DFT results

A two-dimensional crystal of ordered GaTe0.75Se0.25 was studied in SevenNet-0 (machine-learned potential), where its enthalpy of formation equals -0.44 eV per atom. Within TPSS, a two-dimensional crystal of MgCl2 (magnesium chloride) (Pmma) (1 monolayer) is found to have a hole effective mass (harmonic mean over directions) of 1.047 m_0. NaCl-type cadmium telluride (110) (12.9 Å thick film) was studied in DFT (PBE), where its E_surf equals 0.28 J m⁻². Mo5W (100) (P2/m) (10.8 Å thick film) was studied in DFT (PBEsol), where its work function equals 4.08 eV. Within DFT (PBEsol), the (010) surface of WMo (Pmm2) (6.7 Å film) is found to have an E_surf of 3.42 J m⁻². Within DFT-LDA, a two-dimensional crystal of GeSb2Te4 (GST124) (R3m) (1 monolayer) (remark: doubtful) is found to have an ionisation energy of 5.34 eV. ThCr2Si2-type Pd2LaAs2 was studied in DFT (PBE), where its D(E) averaged from about 0.2 eV below to about 0.2 eV above E_F equals 0.338 states/eV per atom. Within DFT (PBEsol), the (11-20) surface of HgZnSe2 (R3m) (6.2 Å film) is found to have an ionisation energy of 5.52 eV. Within DFT (PBEsol), ordered In0.4Al0.6As (100) (I-4m2) (4.1 Å thick film) is found to have an ionisation energy of 5.31 eV. Within vdW-DF-cx, the In(Ag) defect in Ag2Li (P-3m1) (substitution level 1/18) (remark: doubtful) is found to have a D(E) averaged from about 0.4 eV below to about 0.4 eV above E_F of 0.235 states/eV per atom. Within rVV10, the neutral S(i) defect in TaHf4S6Te4 (P-3m1) (pure-element reservoirs, 45-atom supercell) is found to have a ΔE_f of 2.48 eV. Within DFT (PBEsol), a (001) slab of AlAu (~12 Å thick, outermost Al replaced by Sn) is found to have a work function of 4.32 eV. The Ir(Pt) defect (4-fold site) in Pt2LaGeSi (P4/nmm) (dopant: Ir, 25%) was studied in DFT (PBE), where its lattice parameter a equals 4.276 Å, its unit-cell parameter c equals 10.30 Å, its doped-site bond distance d_avg, averaged over the 4 nearest neighbours equals 2.563 Å and its change in cell volume per atom equals -1.590 %. Within PW91, a two-dimensional crystal of MoSeTe (remark: doubtful) is found to have an ionisation energy of 5.57 eV. Within HSE06 hybrid DFT, ZnBeO2 (11-20) (P3m1) (8.9 Å thick film) is found to have a conduction band minimum below the vacuum level of 3.03 eV. Within revPBE, GaAl2In3P3As3 (010) (Cm) (12.3 Å thick film) is found to have an ionisation energy of 5.06 eV. NiMoWTi (110) (F-43m) (8.7 Å thick film) was studied in DFT (PBE), where its mean nearest-neighbor separation equals 2.587 Å, its height difference between the highest and lowest nuclei in the film equals 6.562 Å and its shortest nearest-neighbor distance equals 2.526 Å. Within DFT-LDA, the (11-20) surface of α-Zr (P63/mmc) (4.8 Å film) is found to have a D(E) averaged from about 0.4 eV below to about 0.4 eV above E_F of 1.663 states/eV per atom. Within PBEsol+D3(BJ), a two-dimensional crystal of ordered Mg0.5Hg0.5I2 (P2_1/m) (2L) is found to have a conduction band minimum below the vacuum level of 4.40 eV. YKS2 (11-20) (R-3m) (4.1 Å thick film) was studied in DFT (PBE), where its E_surf equals 0.49 J m⁻². Within DFT (PBEsol), Cd2SrSb2 (11-20) (P-3m1) (7.2 Å thick film) is found to have a calculated E_g of 0.45 eV. Within HSE06@PBE, 2H-Si0.5Ge0.5 (11-20) (d_slab = 5.9 Å, hydrogen termination) is found to have a calculated direct gap E_g,dir of 3.266 eV. Within MEAM (force field), D022 titanium trialuminide (100) (I4/mmm) (11.5 Å thick film) is found to have an E_surf of 1.50 J m⁻². Within DFT (PBE), InBTeF4 (110) (F-43m) (10.9 Å thick film) (remark: doubtful: the cells may differ in a second way, such as a distortion that only some of them made, so their differences needn't come from the stated change) is found to have a calculated direct gap E_g,dir of 0.931 eV.